Computed values

compound & symmetry & functional & formation energy [eV/atom] \\
\hline
orthorhombic Bi3InO7 & C2221 & r2SCAN & -1.24 \\
monoclinic Ti5TaC6 & C2/m & r2SCAN & -0.98 \\